Simulation summary

- Ni$_2$FeB (Pnma), under biaxial strain of +1% in the (001) plane: GGA-PBEsol a 5.282 Å, b 6.638 Å, cell length c 4.283 Å, mass density 8.141 g/cm³, mean NN distance 2.029 Å, distance from nickel to the closest atom in its first coordination shell 2.017 Å
- Mo$_2$HfSe$_8$ (P$\bar{3}$m1): r2SCAN+D3(BJ) E$_f$ -0.35 eV per atom